Calculated properties

- monoclinic AlSiZr2 (space group P21/m, #11): r²SCAN electrons per atom (filled shells, Zr 4d) 3.2, band centre from the Fermi level (filled shells, Zr 4d) -1.73 eV, electrons per atom (filled shells, Al 3p) 2.3, band centre from the Fermi level (filled shells, Al 3p) -2.62 eV, electrons per atom (filled shells, Si 3p) 3.0, band centre from the Fermi level (filled shells, Si 3p) -3.09 eV
- hexagonal MoNiP (space group P-62m, #189): r²SCAN electrons per atom (filled shells, Mo 4d) 5.5, band centre from the Fermi level (filled shells, Mo 4d) -3.16 eV, electrons per atom (filled shells, Ni 3d) 8.8, band centre from the Fermi level (filled shells, Ni 3d) -2.90 eV, electrons per atom (filled shells, P 3p) 3.6, band centre from the Fermi level (filled shells, P 3p) -5.97 eV